{"compound": "amorphous HfO2 with 6.7 F per nm²", "system": "reaction F* + HfCl4 → Cl* + HfFCl3 at a full inhibitor layer of aniline (bound by aniline → aniline*; 3.3 per nm²), 1.19 nm² cell", "method": "ωB97M-V//r²SCAN+rVV10", "remark": "not checked against measurements; one patch of a glass that a learned potential made; the slab has a lower form; the top may be a constrained point on the way into the layer", "ΔETS (vs. separated reactants) [eV]": -0.20}
{"compound": "bare TiN(100)", "system": "reaction MoCl5 → MoCl4* + Cl* at a full inhibitor layer of acetone (bound by acetone → C3H5O* + ½ H2; 3.4 per nm²), less one molecule per cell,, 1.78 nm² cell", "method": "optB88-vdW//r²SCAN+rVV10", "remark": "not checked against measurements; from a constrained structure, not a true saddle", "ΔETS (vs. separated reactants) [eV]": -2.92, "activation barrier from the adsorbed state [eV]": 0.88, "inhibitor-induced shift in transition-state energy (inhibited minus uninhibited surface, each at its best site) [eV]": 2.15}
{"compound": "bare W(110) slab", "system": "reaction Mo(NMe2)4 → Mo(NMe2)3* + NMe2* (Mo(NMe2)4 = tetrakis(dimethylamido)molybdenum) at a full inhibitor layer of butanethiol (bound by BuSH → C4H9S* + ½ H2; 6.1 per nm²), 1.48 nm² of surface per supercell", "method": "r²SCAN+rVV10", "remark": "not checked against measurements; a surface atom is drawn up, over an unknown barrier; from a constrained structure, not a true saddle", "ΔETS (vs. separated reactants) [eV]": 8.39, "activation barrier from the adsorbed state [eV]": 8.85, "inhibitor-induced shift in transition-state energy (inhibited minus uninhibited surface, each at its best site) [eV]": 13.20}
{"compound": "bare Ru(0001) slab", "system": "reaction Hf(NO3)4 → HfN4O12* (with its ring open) at a full inhibitor layer of acetylacetone (enol) (bound by Hacac → C5H7O2* + ½ H2; 2.5 per nm²), less one molecule per cell,, 1.57 nm² of surface per supercell", "method": "optB88-vdW//r²SCAN+rVV10", "remark": "not checked against measurements; other bonds change too; the true top may be higher", "ΔETS (vs. separated reactants) [eV]": -4.48}
{"compound": "bare Cu(111) slab", "system": "reaction Cu(dmap)2 → Cu(dmap)* + dmap* (Cu(dmap)2 = bis(1-dimethylamino-2-propoxo)copper), 1.48 nm² of surface per supercell", "method": "RPBE//r²SCAN+rVV10", "remark": "r2SCAN+rVV10 missed its lab check on barriers; a higher saddle may lie on the way", "ΔETS (vs. separated reactants) [eV]": 0.87}
{"compound": "a-SiO₂ with an OH site density of 4.1 sites/nm²", "system": "reaction [C6H5O]* + MoCl5 → Cl* + [C6H5O]MoCl4 at a full inhibitor layer of phenol (bound by phenol + OH* → C6H5O* + H2O; 4.1 per nm²), less one molecule per cell,, 1.45 nm² of surface per supercell", "method": "r²SCAN+rVV10", "remark": "not checked against measurements; an unconfirmed saddle; one patch of a glass that a learned potential made; the slab has a lower form", "ΔETS (vs. separated reactants) [eV]": 0.73, "activation barrier from the adsorbed state [eV]": 1.47}